crystal  system  functional  remark  shortest bond length between an C atom of the adsorbate and an Ti atom of the surface [Å]
MgCp2 + clean Ti(0001) adsorption system  intact molecule, surface coverage 0.84 nm^-2  rev-vdW-DF2  the program warned about an electronic state; at best metastable, as a reacted form is lower in r2SCAN+rVV10  2.08